compound, symmetry, case, theory, result
Ti2ZrPb3O9, Pmm2, -1% biaxial strain in the (100) plane, r2SCAN, longest distance from Pb to its first shell of neighbours 2.899 Å; strain normal to the (100) plane 0.761 %
Ga2AsCl, Pmn21, +2.25% shear strain between [001] and [010], PBEsol, density of states within about 0.2 eV of the Fermi level 0.056 states/eV per atom; energy relative to the unstrained cell 0.961 meV/atom; shear stress 0.649 GPa
GeSi3O8, P3, -, PBEsol, lattice constant a 5.083 Å; lattice constant c 8.753 Å; density 2.416 g/cm³; mean distance to the nearest neighbour 1.626 Å; shortest distance from Ge to its first shell of neighbours 1.719 Å; longest distance from Ge to its first shell of neighbours 1.738 Å
GeO2, -, isolated sheet, PBE, mean distance to the nearest neighbour 1.803 Å; height between the outermost atoms 1.982 Å; lattice constant a 3.012 Å; mean distance from the O site to its 2 nearest neighbours 1.803 Å
AlGaIn2P4, Cm, -, PBE, volume 23.5 Å³/atom
Sn3GeS8, -, isolated sheet, PBEsol+D3(BJ), ionization energy 6.52 eV
PtVS2Se2, P-3m1, -, PBE+D3(BJ), net moment 0.18 μB/atom
Hf4C3N, Pm-3m, -, r2SCAN, Poisson's ratio (Hill average) 0.186; longitudinal speed of sound in a polycrystal 6.472 km/s; transverse speed of sound in a polycrystal 4.018 km/s; elastic Debye temperature 573.0 K
GaB3N3As, Pmm2, -, PBE0@PBE, theoretical smallest direct gap 2.296 eV
CuKO, I4/mmm, -, LDA, mean electron mass 0.54 m_e
AlScBi2O6, P4/mmm, -, PBE, mean electron mass 0.19 m_e
LiAlZr2O6, Pmm2, -, GW (G0W0 from PBE), theoretical band gap 3.56 eV